{"compound": "Y3IrAg2", "space_group": "Cmmm", "method": "r2SCAN", "colour CIELAB (L*)": 72, "colour CIELAB (a*)": 5, "colour CIELAB (b*)": 9, "colour CIELAB (C*)": 10}
{"compound": "Sr2Au3Ga4Sb", "space_group": "P-4m2", "method": "r2SCAN", "colour CIELAB (L*)": 79, "colour CIELAB (a*)": 3, "colour CIELAB (b*)": 0.00, "colour CIELAB (C*)": 3}
{"compound": "PtCuAu2", "space_group": "P4/mmm", "method": "r2SCAN", "colour CIELAB (L*)": 82, "colour CIELAB (a*)": 1, "colour CIELAB (b*)": 6, "colour CIELAB (C*)": 6}
{"compound": "Mg4Pd2InGa", "space_group": "P-6m2", "method": "r2SCAN", "colour CIELAB (L*)": 81, "colour CIELAB (a*)": 1, "colour CIELAB (b*)": 5, "colour CIELAB (C*)": 5}
{"compound": "LaZnAlGe2", "space_group": "P3m1", "method": "r2SCAN", "colour CIELAB (L*)": 75, "colour CIELAB (a*)": -1, "colour CIELAB (b*)": -3, "colour CIELAB (C*)": 4}
{"compound": "TbCd3", "space_group": "P6_3/mmc", "method": "r2SCAN", "colour CIELAB (L*)": 82, "colour CIELAB (a*)": -2, "colour CIELAB (b*)": 5, "colour CIELAB (C*)": 5}
{"compound": "ScMnCoC2", "space_group": "I-4m2", "method": "r2SCAN", "colour CIELAB (L*)": 77, "colour CIELAB (a*)": -4, "colour CIELAB (b*)": 13, "colour CIELAB (C*)": 14}
{"compound": "Pt9Zn2Sb", "space_group": "P4/mmm", "method": "r2SCAN", "colour CIELAB (L*)": 85, "colour CIELAB (a*)": -1, "colour CIELAB (b*)": 5, "colour CIELAB (C*)": 5}